Calculated properties

[r2SCAN+rVV10] a-(TiO2)0.503(Sc2O3)0.172(HfO2)0.27(Al2O3)0.055 (remark: a learned potential made the glass): gravimetric density = 5.223 g/cm^3, elastic modulus (E) = 132 GPa, cation coordination number (mean) = 5.78, average bond length = 2.019 Å, ΔEf = -3.53 eV atom⁻¹